alpha-aluminium fluoride [#167], Ruᵢ by HSE06 -> d_min(Ru–F), q = +2 2.03 Å, d_min(Ru–F), q = +1 2.21 Å, d_min(Ru–F), q = 0 2.01 Å, d_min(Ru–F), q = -1 2.06 Å, d_min(Ru–F), q = -2 2.04 Å